Computed values

At the r2SCAN+rVV10 level, Ca2Bi (I4/mmm) shows a rms displacement along one axis at 0 K (Ca) of 0.057 Å and a rms displacement along one axis at 0 K (Bi) of 0.036 Å.

According to DFT (r2SCAN), matlockite-type BaClF (absolute temperature 600 K) has a frequency below which heat is carried in 100 nm grains (50%) of 58 cm-1 and a frequency below which heat is carried in 100 nm grains (90%) of 151 cm-1.